Simulation summary

Tl2ZrI2Br4 (space group #12) | DFT-r2SCAN | band gap Eg neglecting spin-orbit coupling (r2SCAN) 2.46 eV
V2Co2GaSb (space group #122) | DFT-r2SCAN | band gap Eg neglecting spin-orbit coupling (r2SCAN) 0.75 eV
CsTl2AcCl6 (space group #146) | DFT-r2SCAN | band gap Eg neglecting spin-orbit coupling (r2SCAN) 4.62 eV
KBeInF6 (space group P21/m) | DFT-r2SCAN | band gap Eg neglecting spin-orbit coupling (r2SCAN) 5.97 eV